Computed values

trigonal Na2BaCoV2O8 (P-3, No. 147)
functional: r²SCAN+U and HSE06
highest polar LO phonon frequency: 953 cm-1

orthorhombic NaOsO3 (Pnma, No. 62)
functional: r²SCAN and HSE06
highest polar LO phonon frequency: 829 cm-1

monoclinic Ag2MnF5 (C2/c, No. 15)
functional: r²SCAN+U and HSE06
highest polar LO phonon frequency: 619 cm-1

TiTa2O6 (P42/mnm)
functional: r²SCAN+U and HSE06
highest polar LO phonon frequency: 805 cm-1

orthorhombic NO3Br (P212121, No. 19)
functional: r²SCAN and r²SCAN+rVV10
highest polar LO phonon frequency: 1607 cm-1

K2Ca(SO4)2·H2O (P21/m)
functional: r2SCAN
highest polar LO phonon frequency: 3500 cm-1

trigonal Mo2TeSe3 (P3m1, No. 156)
functional: r²SCAN and r²SCAN+rVV10
highest polar LO phonon frequency: 349 cm-1

monoclinic C10H24BrN2NaO5 (C2, No. 5)
functional: r²SCAN and r²SCAN+rVV10
highest polar LO phonon frequency: 3475 cm-1